gas-phase dissociation SiEt3Cl → SiEt3 + Cl | PBE0-D3(BJ)//ωB97X-D3(BJ) (remark: not checked against measurements) | bond dissociation energy at 0 K: 4.98 eV
NbCl4(NH3) + Cl⁺ + 2e⁻ channel in the electron ionization of gas-phase NbCl5(NH3) | B2GP-PLYP-D3(BJ)//ωB97X-D3(BJ) (remark: not checked against measurements) | thermodynamic threshold (T = 0 K): 15.98 eV
wurtzite ZnO doped with 8.33% Sr on the cation sites, unstressed, disorder represented by a single Zn44Sr4O48 quasirandom cell | LDA (remark: not checked against measurements) | clamped static relative permittivity perpendicular to the c axis: 9.33 | κ33 (static, fixed strain): 10.24
low-density a-InGaZnO4 model with ρ = 5.53 g·cm⁻³, O atom (bonded to 1 Ga and 2 Zn; 3.41 Å from the defect) at interstitial H (charge +1; as a hydroxyl; nearest metals Zn at 2.5 Å, Ga at 2.7 Å, In at 2.8 Å, Zn at 2.9 Å and Zn at 3.0 Å) | HSE06 on r2SCAN geometries (remark: such values missed their lab check; a learned potential made the glass; the sign means little, as η is near 1) | oxygen-17 quadrupolar coupling C_Q: 5.34 MHz
P2O5-SiO2 glass with an atomic ratio Si:P of 8:1 (model composition Si32P4O74), reaction P-O + HF → P-F + H-O of one molecule with one P-O bond, at one 1.58 Å bond picked for a low transition state, with the attacked P bonded to 4 O, and the leaving O to 1 P and 1 Si at an angle of 137° to the bond, with the molecule beside it, before it reacts | r2SCAN+rVV10 (remark: the glass is a bond-switching model) | leaving-group distance d(P–O_lg) at the attacked P: 1.57 Å | distance between the attacked P and the F of the molecule: 3.81 Å | internuclear distance r from the transferred H to the F of the attacking molecule: 0.97 Å | d(O_leaving–H_transferred): 4.02 Å
heavily Sb-doped 4H-SiC (P6_3mc) with 2.08% substitution on the Si sublattice (1.0×10²¹ cm⁻³), periodic array of neutral dopants, site beside 4 C (hexagonal), at the undoped r2SCAN lattice, site symmetry 3m | r2SCAN (remark: not checked against measurements; another form is close in energy, and other methods may prefer it) | c-axis strain εc for an unconstrained cell: 0.340 % | lattice strain perpendicular to the c axis upon cell relaxation: 0.309 % | dopant-induced linear strain normalized to dopant density: 3.17 Å³ | calculated bandgap shift caused solely by the dopants' lattice strain: -0.001 eV
cubic BAs [F-43m], interstitial P | DD-RSH-CAM (remark: a lower state may be missing; not converged with the cell's size; a charge may not be stable; this method missed its lab check) | acceptor level (0/1−) above Ev: 0.81 eV | acceptor level (0/1−) below Ec: 0.98 eV
two-atom system of uncharged Na and Cu in free space, lowest electronic state found, positive when Cu carries the partial positive charge | scalar-relativistic r2SCAN | dipole moment at a separation of 0.45 Å: 1.49 D | dipole moment at a separation of 0.5 Å: 1.84 D | dipole moment at a separation of 0.6 Å: 1.52 D | dipole moment at a separation of 0.7 Å: -1.08 D | dipole moment at a separation of 0.8 Å: -0.97 D | dipole moment at a separation of 0.9 Å: -0.09 D
two-atom system of uncharged P and Ti in free space, spin-polarized (unrestricted), lowest state found | scalar-relativistic LDA (remark: unlike r2SCAN's) | net unpaired electron count at an internuclear distance of 1.4 Å: 1 | net unpaired electron count at an internuclear distance of 1.5 Å: 1
product complex of the gas-phase ligand exchange Rh(acac)(cod) + BH3 → RhH(cod) + BH2OC(CH3)(CHC(CH3)(O)), singlet; acac: acetylacetonate, cod: 1,5-cyclooctadiene | PW6B95-D3(BJ)//ωB97X-D3(BJ) (remark: not checked against measurements) | relative enthalpy at 298 K (vs. separated reactants): -111.2 kJ mol⁻¹
two-atom system of uncharged Mg and Cs in free space, lowest electronic state found, head-on collision, vs. center-of-mass energy | scalar-relativistic LDA (remark: not checked against measurements) | minimum internuclear distance at a collision energy of 1 eV: 2.753 Å | minimum internuclear distance at a collision energy of 3 eV: 2.266 Å | minimum internuclear distance at a collision energy of 10 eV: 1.800 Å | minimum internuclear distance at a collision energy of 30 eV: 1.437 Å | minimum internuclear distance at a collision energy of 100 eV: 1.057 Å | minimum internuclear distance at a collision energy of 300 eV: 0.786 Å
gas-phase dissociation EtSH → CH3CHSH + H, parent molecule: ethanethiol | PBE0-D3(BJ)//ωB97X-D3(BJ) (remark: not checked against measurements) | bond dissociation energy at 0 K: 3.78 eV